With AM05, we obtain for Cs1 H2 Rb1 in P4/mmm, No. 123 a hole eff. mass (directional harmonic avg.) of 0.467 m₀, an isotropic shear modulus μ (Hill approximation) of 8.70 GPa, a modulus of elasticity (Hill average) of 21.09 GPa, an elastic tensor component C11 of 43.04 GPa and an elastic tensor component C12 of -3.50 GPa. With GGA-PBEsol, we obtain for Co1 Ni3 Pt2 Si6 in P4mm, No. 99 (+1% [110] uniaxial strain) a reflectivity at 589 nm of 50.45 %, a n(589 nm) of 3.524, an imaginary part of the refractive index at 589 nm of 2.825, a n(193 nm) of 1.857 and an imaginary part of the refractive index at 193 nm of 2.521. With GGA-PBEsol, we obtain for Gd2 Mo1 O2 in I4/mmm, No. 139 (+1% [001] uniaxial strain) a strain averaged over the two transverse directions of -0.275 %. Calculations on Al5PSb4 in I-4 (at 3 GPa) with HSE yield a unit-cell edge length a of 9.377 Å, a unit-cell parameter c of 5.937 Å, a density of 4.154 g cm⁻³, a mean distance to the closest neighbouring atom of 2.491 Å, a distance from phosphorus to the closest atom in its first coordination shell of 2.365 Å and a d_max from P to its first coordination shell of 2.365 Å. Calculations on MnAgCuAl in F-43m (-2% biaxial strain in the (001) plane) with mBEEF yield a calculated band gap of 0.00 eV. Calculations on TaMnRu6 in P4/mmm with GGA-PBEsol yield a magnetic moment per atom of 0.11 μ_B/atom. Calculations on Cr5 Rb1 S8 in C2/m, No. 12 (+1.5% isotropic strain within the (001) plane) with HSE12s yield a calculated band gap of 1.71 eV. Calculations on As4 Co4 Se1 Te3 in R3, No. 146 with HSE yield an atomic volume of 17.1 Å^3/atom.